First-principles data

Within HSE06, N on O's site near the interface of amorphous HfO2 on amorphous InGaZn4O7 (0.5 Å into the amorphous InGaZn4O7 from interface 1) (remark: one site in one model; a metastable level; the glass itself may hold the carrier; this method missed its lab check) is found to have a transition level above valence band of amorphous InGaZn4O7 (+1/0) of 1.80 eV and a transition level above valence band of amorphous InGaZn4O7 (0/-1) of 1.63 eV.
Within HISS, near-interfacial H_i defect in an a-Al2O3/a-InGaZn4O7 stack (1.5 Å from interface 2 in a-Al2O3, bonded to 1 O for q = +1 and to 2 Al for q = -1) (remark: one site in one model; a metastable level in HSE06; the same calculation in HSE06 missed its lab check) is found to have a transition level above valence band of amorphous InGaZn4O7 (0/-1) of 1.99 eV.